DFT results

With DFT (PBEsol), we obtain for CaNiSrZn (#160) (remark: without LO-TO splitting) a maximum zone-center phonon frequency (no LO-TO splitting) of 216 cm⁻¹.
With DFT-LDA, we obtain for MoNZr (#129) a near-Fermi-level density of states (DOS, window half-width ≈ 0.2 eV) of 0.442 states/eV per atom.
Calculations on AgPt₉Y₂ (#123) with HSE06 hybrid DFT yield a near-Fermi-level density of states (DOS, window half-width ≈ 0.4 eV) of 0.630 states/eV per atom.
With HSE06 hybrid DFT, we obtain for a (101̄0)-oriented MgZn2-type CaCd₂ surface (5.1 Å thick film) a calculated band-gap energy of 0.00 eV.
With r2SCAN meta-GGA, we obtain for AgCuHf₂K₂S₆ (#38) a volume of 22.0 Å³/atom.
Calculations on a (001)-oriented In₅NiPd₆ surface (#71) (12.9 Å thick film) with DFT (PBEsol) yield a near-Fermi-level density of states (DOS, window half-width ≈ 0.2 eV) of 0.452 states/eV per atom.
Calculations on a film, in (110) orientation, of CuHfTi (thickness ~11 Å, Au replacing the outermost Cu atoms) with optPBE-vdW yield a calculated band-gap energy of 0.00 eV.
With MS-PBEl, we obtain for a neutral Co monovacancy (V_Co) in CoS₂Te (#166) (relative to the pure elements, supercell of 28 atoms) (remark: doubtful: it includes the strain energy of another functional's geometry) a ΔEf of 1.98 eV.
Calculations on BiSbSc₂ (#57) with DFT (PBEsol) yield an E_form of -0.86 eV atom⁻¹.
Calculations on the (010) surface of SnSi3CGe3 (Amm2) (12.3 Å film) with HSE06 hybrid DFT yield a near-Fermi-level density of states (DOS, window half-width ≈ 0.2 eV) of 0.220 states/eV per atom.
Calculations on B₄FeMo₃ (#6) with r2SCAN meta-GGA yield a near-Fermi-level density of states (DOS, window half-width ≈ 0.4 eV) of 0.490 states/eV per atom, a spin polarization near EF of 1.00 % and a max. atomic spin moment ms of 2.428 Bohr magnetons.
Calculations on a (001)-oriented Cu₂InSn surface (#59) (14.3 Å thick film) with HSE12s (remark: doubtful: it includes the strain energy of another functional's geometry) yield a γ_surf of 0.81 J m⁻².
Calculations on a (001)-oriented As₂Ni₈Sn surface (#2) (12.0 Å thick film) with r2SCAN meta-GGA yield a nearest-neighbor distance averaged over all atoms of 2.331 angstrom, a film thickness t from the outermost nuclear positions of 10.30 angstrom and a shortest interatomic distance of 2.274 angstrom.
Calculations on a neutral As-on-Ga antisite defect (As_Ga) (site 2 of 7) in As₅Ga₇Sb₂ (#8) (relative to the pure elements, supercell of 42 atoms) with DFT (PBEsol) yield a ΔEf of 1.90 eV.
Calculations on Be on the Pt site (Be_Pt) in sudovikovite (platinum diselenide) (site fraction 1/9) with SevenNet-0 (machine-learned potential) (remark: doubtful: it includes the strain energy of another functional's geometry) yield a ΔE_sub of 0.09 eV.
Calculations on Ge on the Si site (Ge_Si) (next to 6 Co, 1 Fe and 6 Si) in Co₃FeSi₄ (#146) (site fraction 1/16) with r2SCAN meta-GGA yield a ΔE_sub of 0.97 eV.
With r2SCAN meta-GGA, we obtain for Ge₂Ti₂W (#127) a volume of 15.5 Å³/atom.
Calculations on GaO₃Si (#162) with DFT (PBEsol) yield a hole effective mass (harmonic mean over directions) of 0.575 m₀, a Hill shear modulus of 74.47 GPa, an isotropic Young's modulus in the Voigt–Reuss–Hill (VRH) scheme of 191.6 GPa, a C11 of 350.8 GPa and a C12 of 101.9 GPa.
Calculations on Li₂MgS₂Se₂Si (#5) with r2SCAN meta-GGA yield a volume of 21.7 Å³/atom.
Calculations on a neutral Pb vacancy (site 2 of 2) in Pb6S2SeTe3 (C2/m) (36-atom cell) with BEEF-vdW yield a calculated maximum gap around the Fermi energy of 0.913 eV and a calculated HOMO-LUMO energy gap ΔEHL of 0.000 eV.
With HSE06 hybrid DFT, we obtain for a (010)-oriented Hg₃S₂Se surface (#9) (19.0 Å thick film) a calculated band-gap energy of 0.79 eV.
Calculations on Y on the Sr site (Y_Sr) in In₄PdSr (#11) (site fraction 1/4) with PET-OMat-S (machine-learned potential) yield a ΔE_sub of 0.07 eV.
Calculations on Ga substituting for Al in Sc3AlO (Pm-3m) (1 in 8) with r2SCAN meta-GGA yield a ΔE_sub of -0.36 eV.
Calculations on a (112̄0)-oriented beta-niobium subcarbide surface (5.4 Å thick film) with HISS yield a calculated band-gap energy of 0.00 eV. Experiment gives bulk NbC0.5 (alloy, orthorhombic) a band gap of 0 eV (a metal, no gap).